Computed values

Ag5Pd2 (C2/m) by MS0 -> DOS within ~0.4 eV of E_F 0.288 states/eV per atom
Br6Cs2Ta (P-3m1) by r²SCAN -> ΔE_f -1.64 eV per atom
LaAgSi (Cmcm) by HISS -> DOS within ~0.4 eV of E_F 0.240 states/eV per atom
Ti2GaC MAX phase (P63/mmc), B substituting for C, 1 in 8 by vdW-DF-cx (remark: doubtful: it includes the strain energy of another functional's geometry) -> substitutional energy 1.53 eV
Rh4Ni (R-3m), (0001) surface, 10.7 Å film by WC -> net spin moment 0.21 μ_B/atom
Zr3InC (Cmcm) by r²SCAN -> unit-cell parameter a 3.429 angstrom, unit-cell edge length b 12.01 angstrom, c lattice constant 9.306 angstrom
tantalum dioxide (TaO2) (I41/a), point defect Nb_Ta, 1-in-8 replacement by HSE (remark: doubtful: it includes the strain energy of another functional's geometry) -> substitutional energy -0.03 eV
AlCo8Nb2W (R3m) by GGA-PBEsol -> DOS within ~0.4 eV of E_F 1.385 states/eV per atom
Cu6Pt (R-3m), point defect Ag_Pt, 1-in-4 replacement by r²SCAN -> substitutional energy 1.01 eV
GaMg4Sn5 (P4/mmm), (110) face, thickness t = 9.4 Å by r²SCAN -> electron work function 4.00 eV
CsMnTe2 (P-1), point defect Pb_Mn, 1-in-8 replacement by GGA-PBEsol (remark: doubtful: the moment doesn't fit the electron count, so bands are partly filled on this k-mesh) -> total magnetic moment per cell 4.333 μB, largest local spin magnetic moment μ_spin 3.649 μB
Co2InTi2 (P4/mbm) by GGA-PBEsol -> DOS within ~0.2 eV of E_F 0.795 states/eV per atom, Voigt–Reuss–Hill shear modulus 65.96 GPa, Hill-averaged Young's modulus 174.1 GPa, c11 244.7 GPa, c12 125.2 GPa, c13 112.4 GPa
wurtzite-stannite Cu2HgS4Si, point defect Cr_Hg, 1-in-4 replacement by DD-PBE0 -> calculated highest occupied to lowest unoccupied eigenvalue gap 1.049 eV, total magnetic moment per cell 4 μB, largest local spin magnetic moment μ_spin 3.502 μB
Cu2GaAlTe4 (I-42m), Pb substituting for Cu, 1 in 8 by SCAN+rVV10 (remark: doubtful: it includes the strain energy of another functional's geometry) -> substitutional energy 1.49 eV
AuGaZn2, (110) surface slab, thickness: approx. 7 Å by r²SCAN -> electron work function 4.45 eV
HfTiMoNi (P4mm), (110) surface, 9.0 Å film by GGA-PBEsol -> electron work function 4.28 eV